DFT results

TiV3NiZn (I4/mmm) was studied in r²SCAN, where its D(E) averaged from about 0.4 eV below to about 0.4 eV above EF equals 0.985 states/eV per atom and its maximum phonon frequency at Γ (simulation cell) equals 332.9 cm⁻¹.

SrO (P6₃/mmc) (initial space group P63/mmc) was studied in r2SCAN0, where its calculated energy gap equals 4.93 eV. As measured, SrO (Fm-3m) has a band gap of 5.8 eV.